DFT results

crystal & space group & system & theory & remark & result \\
\hline
Cd4HgSe6Zn & P3m1, #156 & Cd_Hg^{0} center, 48-atom cell, from the pure elements & DFT-r2SCAN & - & formation energy -1.05 eV \\
I4LiSc & C2/m, #12 & Te_I center (next to 1 Li and 2 Sc), 1 in 24 & HSE06+D3(BJ) & - & theoretical gap between filled and empty levels 1.266 eV; net spin moment of the cell 1 μB; largest spin moment on one atom 0.524 μB \\
V3WMn4 & Pmmm & neutral Mn-on-V antisite (14-fold site), 32-atom cell & DFT-r2SCAN & doubtful & density of states within about 0.4 eV of the Fermi level 0.562 states/eV per atom; spin polarisation near the Fermi level -8.95 %; net spin moment of the cell 5.407 μB; largest spin moment on one atom 3.362 μB \\
Ru3Ta4W & I4/mmm, #139 & V_W^{0} center, 32-atom cell & r²SCAN-L & - & density of states within about 0.4 eV of the Fermi level 0.801 states/eV per atom \\